Compound, Symmetry, Case, Functional, Remark, Substitutional energy [eV]
Cd₂HgSeTe₂, P3m1, "bismuth on the selenium site, 1 of 4 replaced", MACE-MPA-0 (machine-learned potential), -, 1.6
distorted 1T-NbTe₂, -, "tantalum on the niobium site (site 1 of 2), 1 of 9 replaced", PET-OMat-S (machine-learned potential), doubtful: it includes the strain energy of another functional's geometry, 0.3
face-centered cubic Sr, -, "substitutional barium, 1 of 27 replaced", r2SCAN+rVV10, doubtful: it includes the strain energy of another functional's geometry, 0.0
TaSiC₂, P3m1, "phosphorus on the carbon site (next to 4 Ta), 1 of 16 replaced", PET-MAD-S 1.6 (machine-learned potential), -, 1.4
NaAgSn, P6₃/mmc, "indium on the tin site, 1 of 12 replaced", PBE+D3(BJ), doubtful: it includes the strain energy of another functional's geometry, 0.1
ScInSi₂O₇, C2, "zinc on the indium site, 1 of 4 replaced", DFT-PBEsol, -, 2.8
CeLaRu₄, F4̄3m, "yttrium on the cerium site, 1 of 4 replaced", PET-OMat-S (machine-learned potential), -, 0.1
CoNiSi₄, P4/mmm, "silver on the nickel site, 1 of 4 replaced", r2SCAN+rVV10, doubtful: it includes the strain energy of another functional's geometry, 3.7
TaW₂Mo₂N₅, P3m1, "carbon on the nitrogen site (next to 3 Mo and 3 W), 1 of 20 replaced", r2SCAN+D3(BJ)-ATM, -, -0.3
Sc₆MgCdC₂, Fm3̄m, "indium on the magnesium site, 1 of 4 replaced", DFT-PBEsol, -, -2.1
CaPbMo₂O₈, I4̄, "niobium on the molybdenum site (site 1 of 2), 1 of 4 replaced", AM05, doubtful: it includes the strain energy of another functional's geometry, -0.3
Sc₃InAlN₅, R3m, "mercury on the aluminum site, 1 of 4 replaced", revPBE, doubtful: it includes the strain energy of another functional's geometry, 5.7